Calculated properties

* GeSiTi (Fdd2), +3% uniaxial strain along [100]: optB88-vdW density of states within about 0.2 eV of the Fermi level 0.357 states/eV per atom
* Ir$_{3}$Sn$_{4}$ (R-3m): optPBE-vdW density of states within about 0.2 eV of the Fermi level 0.447 states/eV per atom
* Mo$_{2}$Ta$_{3}$W$_{3}$ (Immm), -1.2% uniaxial strain along [001]: WC density of states within about 0.2 eV of the Fermi level 0.480 states/eV per atom
* Ni2AuIn (P4/mmm), +1.5% biaxial strain in the (100) plane, other dimensions held: DFT-PBEsol density of states within about 0.2 eV of the Fermi level 0.329 states/eV per atom, mean Fermi velocity 3.739 10⁵ m/s, energy relative to the unstrained cell 6.724 meV/atom, mean in-plane stress, positive in tension 5.123 GPa
* CdSeSnTe (Pmmm), at 2 GPa: DFT-r2SCAN density of states within about 0.2 eV of the Fermi level 0.166 states/eV per atom
* CoNb$_{2}$Si$_{2}$ (C2/m): optB88-vdW density of states within about 0.2 eV of the Fermi level 0.560 states/eV per atom
* TaZn7 (Fm-3m): DFT-r2SCAN density of states within about 0.2 eV of the Fermi level 0.252 states/eV per atom
* SrPd2Sn2 (P4/nmm): optB86b-vdW density of states within about 0.2 eV of the Fermi level 0.497 states/eV per atom